First-principles data

PtSe2 [R-3m], Bi substituting for Pt, 1 in 8 | rVV10 | substitution energy E_sub: 1.0 eV
CaTlI3, Hg substituting for Tl in a sheet, 1 in 6 | PET-OMat-S+D3(BJ) (machine-learned potential) | substitution energy E_sub: 1.5 eV
CoNiSi4 [Pmmn], Fe substituting for Co (Fe_Co), substituted fraction x = 1/4 | MACE-MPA-0 (machine-learned potential) | substitution energy E_sub: 0.5 eV
In2GaAl3P6 [P3m1], Pb substituting for In (Pb_In) (site 1 of 2), substituted fraction x = 1/6 | DFT-HSE06 (remark: doubtful: it includes the strain energy of another functional's geometry) | substitution energy E_sub: 2.0 eV
Ga7As2Sb5 [I-4m2], Te substituting for Sb (site 3 of 3), 1 in 10 | DFT-PBEsol | substitution energy E_sub: 0.3 eV
CaV4O10 [Pm], W substituting for vanadium (W_V) (site 1 of 4), substituted fraction x = 1/8 | DFT-r2SCAN (remark: doubtful) | substitution energy E_sub: 0.7 eV
Cu3Au-type Ni3Sn, Ir substituting for Ni (Ir_Ni), substituted fraction x = 1/24 | optB86b-vdW (remark: doubtful: it includes the strain energy of another functional's geometry) | substitution energy E_sub: 0.4 eV
MgRh2Pt [P4/mmm], Cd substituting for Mg (Cd_Mg), substituted fraction x = 1/8 | mBEEF (remark: doubtful: it includes the strain energy of another functional's geometry) | substitution energy E_sub: 1.8 eV